Simulation summary

CaLaCd2 (Fm-3m, cubic) by DFT (r2SCAN) => density 5.76 g/cm³, energy above competing phases -43 meV/atom, cohesive energy 2.46 eV/atom, states at Fermi level 0.74 per eV per atom
Cu3BeI5 (C222, orthorhombic) by r2SCAN+rVV10 => density 5.47 g/cm³, energy above competing phases 23 meV/atom, cohesive energy 2.94 eV/atom
Cu5BSe4 (I-42m, tetragonal) by DFT (r2SCAN) => density 6.47 g/cm³, energy above competing phases 164 meV/atom, cohesive energy 3.61 eV/atom
SrRh3Sn2 (P6/mmm) by DFT (r2SCAN) => density 8.62 g/cm³, energy above competing phases -38 meV/atom, states at Fermi level 0.34 per eV per atom